Calculated properties

At the r²SCAN+rVV10 level, the reaction Hf(NMe2)4 → C8H23HfN4* + H* (by C-H scission; Hf(NMe2)4 = tetrakis(dimethylamido)hafnium) at a full inhibitor layer of HCOOH (bound by HCOOH → CHO2* + ½ H2; 7.6 per nm²), less one molecule per cell, on pristine Ru(0001) (1.57 nm² cell) (remark: not checked against measurements; the inhibitors move aside, over an unknown barrier) shows a transition-state energy relative to the separated reactants of -0.44 eV, an activation energy E_a referenced to the adsorbed state of 0.51 eV, an increase in TS energy caused by the inhibitor, relative to the uninhibited surface, each at its best site of 3.13 eV and a ΔE_rxn (separated reactants → adsorbed products) of -1.04 eV.
At the rev-vdW-DF2//r²SCAN+rVV10 level, the reaction [C3H7Cl2Si]* + HfCp(NMe2)3 → NMe2* + [C3H7Cl2Si]Hf(C5H5)(NMe2)2* (HfCp(NMe2)3 = (cyclopentadienyl)tris(dimethylamido)hafnium) at a full inhibitor layer of trichloro(propyl)silane (bound by Si(nPr)Cl3 → SiC3H7Cl2* + Cl*; 2.0 per nm²) on pristine Cu(111) (1.48 nm² cell) (remark: not checked against measurements; an unconfirmed saddle) shows a transition-state energy relative to the separated reactants of 0.92 eV and an activation energy E_a referenced to the adsorbed state of 1.66 eV.
At the rev-vdW-DF2//r²SCAN+rVV10 level, the reaction [C4H10O3Si]H* + HfCl4 → [C4H10O3Si]HfCl3* + HCl at a full inhibitor layer of butyltrihydroxysilane (bound by Si(nBu)(OH)3 + NH2* → SiC4H11O3* + NH3; 3.4 per nm²) on amorphous Si3N4 with 4.3 NH2 and 4.3 NH per nm² (1.16 nm² cell) (remark: not checked against measurements; from a constrained structure, not a true saddle; its edge-sharing tetrahedra may be unusually reactive; one patch of a glass that a learned potential made; the slab has a lower form; the top may be a constrained point on the way into the layer) shows a transition-state energy relative to the separated reactants of -0.44 eV.
According to rev-vdW-DF2 on r²SCAN+rVV10 geometries, the reaction Si-CH3 + HBr → Si-Br + CH4 of one molecule with one Si-CH3 bond in hydrogenated amorphous silicon carbonitride (SiCN:H) with 39% H (modelled as Si36N22C28H54) (at one 1.86 Å bond picked as typical, with the attacked Si bonded to 2 N and 2 C, and the leaving C to 3 H and 1 Si at angles of 110°, 110° and 113° to the bond) (remark: barely checked against measurements; the glass is a bond-switching model; probably about 0.2 eV too low, to judge by coupled cluster on molecules; the highest of 2 saddles) has a TS energy (relative to the isolated molecule and bare glass) of 0.98 eV and an E_TS − E(lowest state of the molecule beside the bond) of 1.07 eV.
According to r²SCAN+rVV10, the reaction O-H* + Ru(chd)(CO)3 → O-Ru(CO)3(chd·H)* (Ru(chd)(CO)3 = tricarbonyl(1,3-cyclohexadiene)ruthenium) at a full inhibitor layer of bis(dimethylamino)dimethylsilane (bound by SiMe2(NMe2)2 + H* → SiC4H12N* + C2H7N; 2.1 per nm²), less one molecule per cell, on amorphous SiO₂ with 4.1 OH per 100 Å² of surface (1.45 nm² cell) (remark: not checked against measurements; an unconfirmed saddle; one patch of a glass that a learned potential made; the reference layer relaxed to a lower form; the slab has a lower form) has a transition-state energy relative to the separated reactants of 0.66 eV, an activation energy E_a referenced to the adsorbed state of 1.37 eV and an increase in TS energy caused by the inhibitor, relative to the uninhibited surface, each at its best site of 0.75 eV.
At the r²SCAN on r²SCAN+rVV10 geometries level, the reaction Ti-O + NH3 → Ti-NH2 + H-O of one molecule with one Ti-O bond in amorphous TiO2 (lowest found in a search over such bonds) (remark: barely checked against measurements; a learned potential made the glass; probably about 0.2 eV too low, to judge by coupled cluster on molecules; the search is unsure in glasses with a metal; the attacked bond doesn't fully break) shows a TS energy (relative to the isolated molecule and bare glass) of 0.82 eV.
At the PBE0-D3(BJ) on r²SCAN+rVV10 geometries level, the reaction Si-O + H2 → Si-H + H-O of one molecule with one Si-O bond in organosilicate glass (SiCOH) with CH2 as a quarter of its bridges (modelled as Si32C16O48H32) (at one 1.63 Å bond picked for a low transition state, with the attacked Si bonded to 3 O and 1 C, and the leaving O to 2 Si at an angle of 138° to the bond) (remark: barely checked against measurements; the glass is a bond-switching model; probably about 0.2 eV too low, to judge by coupled cluster on molecules) shows a TS energy (relative to the isolated molecule and bare glass) of 2.11 eV and an E_TS − E(lowest state of the molecule beside the bond) of 2.27 eV.
At the rev-vdW-DF2//r²SCAN+rVV10 level, the reaction O-H* + MoCl5 → O-MoCl4* + HCl at a full inhibitor layer of CF3COOH (bound by CF3COOH + OH* → C2O2F3* + H2O; 3.6 per nm²) on amorphous Al2O3 with 7.2 OH per nm² (1.11 nm² cell) (remark: not checked against measurements; one patch of a glass that a learned potential made; the slab has a lower form) shows a transition-state energy relative to the separated reactants of 1.52 eV, an activation energy E_a referenced to the adsorbed state of 2.09 eV, an increase in TS energy caused by the inhibitor, relative to the uninhibited surface, each at its best site of 2.54 eV, a ΔE_rxn (separated reactants → adsorbed products) of 0.63 eV and a net reaction energy with reactants and products at infinite separation of 0.68 eV.
At the rev-vdW-DF2 on r²SCAN+rVV10 geometries level, the reaction Si-O + H2O → Si-OH + H-O of one molecule with one Si-O bond in organosilicate glass (SiCOH) with two methyl groups to three Si (modelled as Si27C18O45H54) (lowest found in a search over such bonds) (remark: barely checked against measurements; the glass is a bond-switching model; probably about 0.2 eV too low, to judge by coupled cluster on molecules) shows a TS energy (relative to the isolated molecule and bare glass) of 0.86 eV.
According to rev-vdW-DF2//r²SCAN+rVV10, the reaction Ru(tmm)(CO)3 → C7H5O3Ru* + H* (by C-H scission; Ru(tmm)(CO)3 = tricarbonyl(trimethylenemethane)ruthenium) on pristine Ir(111) (1.02 nm² cell) (remark: r2SCAN+rVV10 missed its lab check on barriers) has a transition-state energy relative to the separated reactants of -2.28 eV.
According to rev-vdW-DF2//r²SCAN+rVV10, the reaction O-H* + MoCl5 → O-MoCl4* + HCl at a full inhibitor layer of acetic acid (bound by AcOH + OH* → C2H3O2* + H2O; 3.9 per nm²), less one molecule per cell, on amorphous Ta₂O₅ with 4.7 OH per 100 Å² of surface (1.27 nm² cell) (remark: not checked against measurements; one patch of a glass that a learned potential made; the slab has a lower form) has a transition-state energy relative to the separated reactants of -0.36 eV, an activation energy E_a referenced to the adsorbed state of 1.04 eV, an increase in TS energy caused by the inhibitor, relative to the uninhibited surface, each at its best site of 1.58 eV, a ΔE_rxn (separated reactants → adsorbed products) of -1.27 eV and a net reaction energy with reactants and products at infinite separation of -0.99 eV.
At the r²SCAN+rVV10 level, the reaction MoF6 → MoF5* + F* at a full inhibitor layer of butanethiol (bound by BuSH → C4H9* + S* + ½ H2; 2.7 per nm²) on pristine W(110) (1.48 nm² cell) (remark: not checked against measurements; a higher saddle may lie on the way; an unconfirmed saddle; its electronic state is in doubt; the inhibitors move aside, over an unknown barrier) shows a transition-state energy relative to the separated reactants of -2.09 eV, an activation energy E_a referenced to the adsorbed state of 0.20 eV and an increase in TS energy caused by the inhibitor, relative to the uninhibited surface, each at its best site of 1.15 eV.